compound & space group & case & method & remark & interaction energy of the pair (negative for attraction) [eV] \\
\hline
Nb$_{5}$PdSe$_{8}$ & Pm, monoclinic & intermediate pair & hybrid DFT (HSE06) & doubtful: it includes the strain energy of another functional's geometry & 0.334 \\
Cs$_{3}$Li$_{3}$Fe$_{3}$AsS$_{5}$ & P-1, triclinic & closely spaced dopants & SevenNet-l3i5 (machine-learned potential) & - & 0.043 \\
Cu$_{10}$In$_{5}$B$_{5}$Se$_{18}$Br$_{2}$ & P1, triclinic & two solute atoms far from each other & r²SCAN+rVV10 & - & -0.718 \\
Ge$_{6}$Si$_{9}$Sb & C2/m, monoclinic & two solute atoms far from each other & WC & doubtful: it includes the strain energy of another functional's geometry & 0.074 \\
Sc3Ir6Al2Ga19 & C2 & close pair & r²SCAN+SOC & doubtful: it includes the strain energy of another functional's geometry & -0.303 \\
Mn$_{6}$Co$_{6}$WGe$_{5}$ & P-62m, hexagonal & two solute atoms far from each other & SevenNet-0 (machine-learned potential) & doubtful: the cell, or its vacuum, may be too small for this result & 0.162 \\
Mg$_{2}$Al$_{4}$Ti$_{2}$SO$_{11}$ & P1, triclinic & intermediate pair & BEEF-vdW & doubtful: it includes the strain energy of another functional's geometry & -0.678 \\
Ag$_{9}$Cu$_{9}$Al$_{16}$In$_{2}$ & Cm, monoclinic & closely spaced dopants & r²SCAN+rVV10 & doubtful: it includes the strain energy of another functional's geometry & -0.191 \\